two-atom system of uncharged Be and Sb in free space, lowest electronic state found, relative to the separated-atom limit by scalar-relativistic LDA (remark: not checked against measurements) → interaction potential at an internuclear distance of 0.125 Å 9316.3 eV, interaction potential at an internuclear distance of 0.15 Å 6797.6 eV, interaction potential at an internuclear distance of 0.2 Å 4025.2 eV, interaction potential at an internuclear distance of 0.25 Å 2548.2 eV, interaction potential at an internuclear distance of 0.3 Å 1681.0 eV, interaction potential at an internuclear distance of 0.35 Å 1156.1 eV
two-atom system of uncharged Mn and Ge in free space, lowest electronic state found, relative to the separated-atom limit by scalar-relativistic Hartree-Fock (remark: not checked against measurements) → interaction potential at an internuclear distance of 0.25 Å 8488.6 eV, interaction potential at an internuclear distance of 0.3 Å 5517.7 eV, interaction potential at an internuclear distance of 0.35 Å 3799.9 eV, interaction potential at an internuclear distance of 0.4 Å 2605.9 eV, interaction potential at an internuclear distance of 0.45 Å 1796.6 eV, interaction potential at an internuclear distance of 0.5 Å 1274.2 eV
two-atom system of uncharged Li and Na in free space, lowest electronic state found, relative to the separated-atom limit by scalar-relativistic ωB97M-V (remark: not checked against measurements) → interaction potential at an internuclear distance of 0.25 Å 533.6 eV, interaction potential at an internuclear distance of 0.3 Å 368.0 eV, interaction potential at an internuclear distance of 0.35 Å 269.9 eV, interaction potential at an internuclear distance of 0.4 Å 208.1 eV, interaction potential at an internuclear distance of 0.45 Å 164.3 eV, interaction potential at an internuclear distance of 0.5 Å 129.3 eV
two-atom system of uncharged Y and Pd in free space, lowest electronic state found, relative to the separated-atom limit by scalar-relativistic CCSD(T) (remark: not checked against measurements) → interaction potential at an internuclear distance of 0.9 Å 316.9 eV, interaction potential at an internuclear distance of 1 Å 190.9 eV, interaction potential at an internuclear distance of 1.1 Å 116.8 eV, interaction potential at an internuclear distance of 1.2 Å 72.03 eV, interaction potential at an internuclear distance of 1.3 Å 44.21 eV, interaction potential at an internuclear distance of 1.4 Å 26.48 eV
two-atom system of uncharged S and Os in free space, lowest electronic state found, relative to the separated-atom limit by scalar-relativistic Hartree-Fock (remark: not checked against measurements; lacks spin-orbit coupling, which matters here) → interaction potential at an internuclear distance of 1 Å 129.1 eV, interaction potential at an internuclear distance of 1.1 Å 81.33 eV, interaction potential at an internuclear distance of 1.2 Å 51.10 eV, interaction potential at an internuclear distance of 1.3 Å 31.67 eV, interaction potential at an internuclear distance of 1.4 Å 19.35 eV, interaction potential at an internuclear distance of 1.5 Å 11.43 eV
two-atom system of uncharged S and Br in free space, lowest electronic state found, relative to the separated-atom limit by scalar-relativistic PBE0 (remark: not checked against measurements) → interaction potential at an internuclear distance of 1.1 Å 68.83 eV, interaction potential at an internuclear distance of 1.2 Å 43.61 eV, interaction potential at an internuclear distance of 1.3 Å 26.64 eV, interaction potential at an internuclear distance of 1.4 Å 15.45 eV, interaction potential at an internuclear distance of 1.5 Å 8.180 eV, interaction potential at an internuclear distance of 1.6 Å 3.541 eV
an isolated pair of neutral W and Bi atoms, lowest electronic state found, relative to the separate atoms by scalar-relativistic LDA (remark: not checked against measurements) → interaction potential at an internuclear distance of 1 Å 354.3 eV, interaction potential at an internuclear distance of 1.1 Å 227.2 eV
isolated system of two neutral bromine atoms, lowest electronic state found, relative to the separated-atom limit by scalar-relativistic r2SCAN (remark: not checked against measurements) → interaction potential at an internuclear distance of 0.7 Å 615.0 eV, interaction potential at an internuclear distance of 0.8 Å 368.9 eV, interaction potential at an internuclear distance of 0.9 Å 234.4 eV, interaction potential at an internuclear distance of 1 Å 153.8 eV, interaction potential at an internuclear distance of 1.1 Å 101.9 eV, interaction potential at an internuclear distance of 1.2 Å 67.04 eV
an isolated pair of neutral Sn and Hg atoms, lowest electronic state found, relative to the separate atoms by scalar-relativistic r2SCAN (remark: not checked against measurements) → interaction potential at an internuclear distance of 2.6 Å -0.528 eV
two-atom system of uncharged F and Cr in free space, lowest electronic state found, relative to the separated-atom limit by scalar-relativistic r2SCAN (remark: not checked against measurements) → interaction potential at an internuclear distance of 0.9 Å 48.18 eV, interaction potential at an internuclear distance of 1 Å 28.90 eV, interaction potential at an internuclear distance of 1.1 Å 16.12 eV, interaction potential at an internuclear distance of 1.2 Å 7.334 eV, interaction potential at an internuclear distance of 1.3 Å 1.752 eV, interaction potential at an internuclear distance of 1.4 Å -1.629 eV
two-atom system of uncharged K and Tl in free space, lowest electronic state found, relative to the separated-atom limit by scalar-relativistic MP2 (remark: not checked against measurements; lacks spin-orbit coupling, which matters here) → interaction potential at an internuclear distance of 2.8 Å 0.021 eV, interaction potential at an internuclear distance of 3 Å -0.251 eV
an isolated pair of neutral Si and Nb atoms, lowest electronic state found, relative to the separate atoms by scalar-relativistic PBE0 (remark: not checked against measurements) → interaction potential at an internuclear distance of 1.8 Å 0.090 eV, interaction potential at an internuclear distance of 2 Å -1.999 eV
two-atom system of uncharged As and Sb in free space, lowest electronic state found, relative to the separated-atom limit by scalar-relativistic PBE0 (remark: not checked against measurements) → interaction potential at an internuclear distance of 2.2 Å -3.029 eV
an isolated pair of neutral Ne and Ni atoms, lowest electronic state found, relative to the separate atoms by scalar-relativistic LDA (remark: not checked against measurements) → interaction potential at an internuclear distance of 0.15 Å 9531.4 eV, interaction potential at an internuclear distance of 0.2 Å 5408.8 eV, interaction potential at an internuclear distance of 0.25 Å 3395.1 eV, interaction potential at an internuclear distance of 0.3 Å 2292.9 eV, interaction potential at an internuclear distance of 0.35 Å 1547.3 eV, interaction potential at an internuclear distance of 0.4 Å 1057.8 eV
two-atom system of uncharged P and K in free space, lowest electronic state found, relative to the separated-atom limit by scalar-relativistic PBE0 (remark: not checked against measurements) → interaction potential at an internuclear distance of 0.45 Å 923.6 eV, interaction potential at an internuclear distance of 0.5 Å 691.0 eV, interaction potential at an internuclear distance of 0.6 Å 418.1 eV, interaction potential at an internuclear distance of 0.7 Å 275.2 eV, interaction potential at an internuclear distance of 0.8 Å 188.1 eV, interaction potential at an internuclear distance of 0.9 Å 127.5 eV
two-atom system of uncharged V and Br in free space, lowest electronic state found, relative to the separated-atom limit by scalar-relativistic LDA (remark: not checked against measurements) → interaction potential at an internuclear distance of 0.6 Å 756.2 eV, interaction potential at an internuclear distance of 0.7 Å 462.1 eV, interaction potential at an internuclear distance of 0.8 Å 288.6 eV, interaction potential at an internuclear distance of 0.9 Å 180.5 eV, interaction potential at an internuclear distance of 1 Å 113.2 eV, interaction potential at an internuclear distance of 1.1 Å 72.38 eV
an isolated pair of neutral Cu and Pd atoms, lowest electronic state found, relative to the separate atoms by scalar-relativistic MP2 (remark: not checked against measurements) → interaction potential at an internuclear distance of 0.9 Å 216.1 eV, interaction potential at an internuclear distance of 1 Å 135.1 eV, interaction potential at an internuclear distance of 1.1 Å 84.75 eV, interaction potential at an internuclear distance of 1.2 Å 53.34 eV, interaction potential at an internuclear distance of 1.4 Å 20.13 eV, interaction potential at an internuclear distance of 1.5 Å 12.41 eV
two-atom system of uncharged Ge and Au in free space, lowest electronic state found, relative to the separated-atom limit by scalar-relativistic r2SCAN (remark: not checked against measurements) → interaction potential at an internuclear distance of 0.8 Å 527.0 eV, interaction potential at an internuclear distance of 0.9 Å 325.2 eV, interaction potential at an internuclear distance of 1 Å 203.8 eV, interaction potential at an internuclear distance of 1.1 Å 127.0 eV, interaction potential at an internuclear distance of 1.2 Å 79.01 eV, interaction potential at an internuclear distance of 1.3 Å 48.50 eV
two-atom system of uncharged As and Lu in free space, lowest electronic state found, relative to the separated-atom limit by scalar-relativistic LDA (remark: not checked against measurements) → interaction potential at an internuclear distance of 0.35 Å 8134.8 eV, interaction potential at an internuclear distance of 0.4 Å 5491.3 eV, interaction potential at an internuclear distance of 0.45 Å 3845.0 eV, interaction potential at an internuclear distance of 0.5 Å 2763.9 eV, interaction potential at an internuclear distance of 0.6 Å 1475.5 eV, interaction potential at an internuclear distance of 0.7 Å 808.1 eV
an isolated pair of neutral Ga and Y atoms, lowest electronic state found, relative to the separate atoms by scalar-relativistic CCSD(T) (remark: not checked against measurements) → interaction potential at an internuclear distance of 1.5 Å 18.79 eV, interaction potential at an internuclear distance of 1.6 Å 12.76 eV, interaction potential at an internuclear distance of 1.8 Å 5.843 eV, interaction potential at an internuclear distance of 2 Å 2.305 eV, interaction potential at an internuclear distance of 2.2 Å 0.548 eV
two-atom system of uncharged Si and Pb in free space, lowest electronic state found, relative to the separated-atom limit by scalar-relativistic PBE0 (remark: not checked against measurements; lacks spin-orbit coupling, which matters here) → interaction potential at an internuclear distance of 1 Å 138.0 eV, interaction potential at an internuclear distance of 1.1 Å 88.51 eV, interaction potential at an internuclear distance of 1.2 Å 57.64 eV, interaction potential at an internuclear distance of 1.3 Å 37.77 eV, interaction potential at an internuclear distance of 1.4 Å 24.61 eV, interaction potential at an internuclear distance of 1.5 Å 15.73 eV
two-atom system of uncharged Co and Tc in free space, lowest electronic state found, relative to the separated-atom limit by scalar-relativistic PBE0 (remark: not checked against measurements) → interaction potential at an internuclear distance of 0.25 Å 11720.7 eV, interaction potential at an internuclear distance of 0.3 Å 7522.0 eV, interaction potential at an internuclear distance of 0.35 Å 5042.5 eV, interaction potential at an internuclear distance of 0.4 Å 3506.5 eV, interaction potential at an internuclear distance of 0.45 Å 2496.8 eV, interaction potential at an internuclear distance of 0.5 Å 1827.0 eV
two-atom system of uncharged B and Zr in free space, lowest electronic state found, relative to the separated-atom limit by scalar-relativistic r2SCAN (remark: not checked against measurements; r2SCAN's free Zr atom has a configuration that isn't the lowest in CCSD(T)) → interaction potential at an internuclear distance of 1.3 Å 6.315 eV, interaction potential at an internuclear distance of 1.4 Å 2.754 eV, interaction potential at an internuclear distance of 1.5 Å 0.481 eV, interaction potential at an internuclear distance of 1.6 Å -0.931 eV, interaction potential at an internuclear distance of 1.8 Å -2.253 eV
an isolated pair of neutral Mg and As atoms, lowest electronic state found, relative to the separate atoms by scalar-relativistic ωB97M-V (remark: not checked against measurements) → interaction potential at an internuclear distance of 1.8 Å 3.050 eV, interaction potential at an internuclear distance of 2 Å 0.916 eV, interaction potential at an internuclear distance of 2.2 Å 0.062 eV, interaction potential at an internuclear distance of 2.4 Å -0.303 eV